Task: estimate the DFT-r2SCAN result for CaFe$_{2}$O$_{5}$Sr (space group No. 26).
Answer: largest atomic magnetic moment 3.73 μB, spontaneous magnetization 0.00 T and ferromagnetic stabilization energy relative to the lowest competing magnetic order -299 meV per magnetic atom

Q: What does r2SCAN+U give for CrMnO$_{6}$Rh$_{2}$ (space group No. 1)?
A: The largest atomic magnetic moment is 3.47 μB and the spontaneous magnetization is 0.00 T.

Task: estimate the DFT-PBE result for CuKMn$_{3}$S$_{4}$ (space group No. 67).
Answer: largest atomic magnetic moment 3.36 μB, spontaneous magnetization 0.00 T and ferromagnetic stabilization energy relative to the lowest competing magnetic order -468 meV per magnetic atom

Q: What does DFT-r2SCAN give for ZrTiGe (space group I4/mmm)?
A: The largest atomic magnetic moment is 0.76 μB, the spontaneous magnetization is 0.00 T, the spin polarization ratio at the Fermi energy (absolute value) is 0.0 % and the ferromagnetic stabilization energy relative to the lowest competing magnetic order is -9 meV per magnetic atom.

Q: What does r2SCAN+U give for VSiO3 (space group R-3)?
A: The largest atomic magnetic moment is 2.13 μB, the spontaneous magnetization is 0.00 T and the ferromagnetic stabilization energy relative to the lowest competing magnetic order is -340 meV per magnetic atom.

Task: estimate the DFT-r2SCAN result for Cr$_{2}$NbO$_{8}$W (space group No. 3).
Answer: largest atomic magnetic moment 2.57 μB, spontaneous magnetization 0.64 T, spin polarization ratio at the Fermi energy (absolute value) 100 % and ferromagnetic stabilization energy relative to the lowest competing magnetic order 23 meV per magnetic atom

Q: What does r2SCAN+U give for Fe$_{2}$H$_{3}$Mo$_{2}$O$_{10}$ (space group No. 2)?
A: The largest atomic magnetic moment is 4.01 μB, the spontaneous magnetization is 0.00 T and the ferromagnetic stabilization energy relative to the lowest competing magnetic order is -9 meV per magnetic atom.

Task: estimate the r2SCAN+U result for Mn$_{2}$O$_{6}$Th (space group No. 162).
Answer: largest atomic magnetic moment 2.58 μB, spontaneous magnetization 0.00 T and ferromagnetic stabilization energy relative to the lowest competing magnetic order -7 meV per magnetic atom

Q: What does DFT-r2SCAN give for KTlFe2O4 (space group R-3)?
A: The largest atomic magnetic moment is 3.48 μB, the spontaneous magnetization is 0.00 T and the ferromagnetic stabilization energy relative to the lowest competing magnetic order is -461 meV per magnetic atom.

Task: estimate the r2SCAN+U result for AgF$_{3}$Mn (space group No. 31).
Answer: largest atomic magnetic moment 4.21 μB, spontaneous magnetization 0.00 T and ferromagnetic stabilization energy relative to the lowest competing magnetic order -9 meV per magnetic atom

Q: What does DFT-r2SCAN give for GdRu5Si3 (space group P4/nmm)?
A: The largest atomic magnetic moment is 7.07 μB, the spontaneous magnetization is 0.44 T and the spin polarization ratio at the Fermi energy (absolute value) is 6 %.

Q: What does r2SCAN+U give for Sr2FeRhO6 (space group I4/mmm)?
A: The largest atomic magnetic moment is 3.83 μB, the spontaneous magnetization is 0.00 T, the spin polarization ratio at the Fermi energy (absolute value) is 0.0 % and the ferromagnetic stabilization energy relative to the lowest competing magnetic order is -11 meV per magnetic atom.

Task: estimate the DFT-r2SCAN result for CoRuSi2 (space group P21) (remark: the magnetic order is undecided).
Answer: largest atomic magnetic moment 1.05 μB, spontaneous magnetization 0.00 T and ferromagnetic stabilization energy relative to the lowest competing magnetic order -1 meV per magnetic atom

Q: What does DFT-r2SCAN give for BaCaFeO$_{6}$Ru (space group No. 146)?
A: The largest atomic magnetic moment is 3.77 μB, the spontaneous magnetization is 0.00 T and the ferromagnetic stabilization energy relative to the lowest competing magnetic order is -113 meV per magnetic atom.

Q: What does DFT-r2SCAN give for 9R-BaMnO3 (space group R-3m)?
A: The largest atomic magnetic moment is 2.43 μB, the spontaneous magnetization is 0.00 T and the ferromagnetic stabilization energy relative to the lowest competing magnetic order is -98 meV per magnetic atom.
In experiments on BaMnO3 (hexagonal, P63/mmc), the ordered moment is 3 μB (for Mn, 1.8 K).

Task: estimate the DFT-r2SCAN result for CrTc (space group No. 221).
Answer: largest atomic magnetic moment 1.33 μB, spontaneous magnetization 0.39 T, spin polarization ratio at the Fermi energy (absolute value) 69 % and ferromagnetic stabilization energy relative to the lowest competing magnetic order 53 meV per magnetic atom